Computed values

| Crystal | Symmetry | System | Theory | Remark | Result |
|---|---|---|---|---|---|
| HfTi3Si2C6 | P3m1 | uniaxially strained by +2.4% along [11-20], zero transverse strain | PBEsol | doubtful | hole effective mass mh* harmonically averaged over directions 2.562 m0 |
| Li3GaN2 | Ia-3 | under biaxial strain of -1% in the (110) plane | r2SCAN | - | softest optical mode frequency at q = 0 (negative if unstable) 153.5 cm^-1; ⟨ε∞⟩ 4.714; directionally averaged long-wavelength refractive index 2.171 |
| Mg3Zn3S4Se2 | P3m1 | -1% uniaxial strain along [1-100] | r2SCAN50 | - | calculated lowest direct bandgap 5.675 eV |
| NbZr3Se6Te2 | P3m1 | - | r2SCAN+rVV10 | - | density of states within about 0.4 eV of the Fermi energy 0.442 states/eV per atom |
| TiWO5 | Pmc21 | - | PBEsol | - | me* 0.98 m0 |
| ZnCdSi2As4 | I-4 | - | M11-L | - | hole effective mass mh* harmonically averaged over directions 0.251 m0 |
| La2Pt8NiPd | P63/mmc | - | PBEsol | - | calculated electronic band gap 0.00 eV |
| La2Ir3GaSi4 | P-4m2 | - | PET-MAD-S 1.6 (machine-learned potential) | - | softest optical mode frequency at q = 0 (negative if unstable) -44.38 cm^-1 |